Computed values

* Hf3CoGe2 [Pnma]: PET-OMat-S (machine-learned potential) Hill-averaged shear modulus GH 61.67 GPa, Young's modulus (Voigt–Reuss–Hill average) 161.3 GPa, ν (Hill average) 0.308, speed of sound (longitudinal, polycrystalline) 4.407 km s⁻¹, isotropic aggregate VS 2.322 km s⁻¹, Debye temperature from elastic constants 295.5 K